DFT results

Crystal; System; Method; Shortest hydrogen bond (O-H···O, from the surface's H to the acceptor) [Å]; Largest change in O-H bond length on adsorption [Å]; Largest change in C-O bond length on adsorption [Å]; Largest change in C-H bond length on adsorption [Å]
MeOH adsorbed on α-cristobalite SiO2(101) with 4.9 single silanols per nm²; intact molecule, surface coverage 0.61 nm^-2; r²SCAN+rVV10; 1.75; 0.018; 0.013; -0.007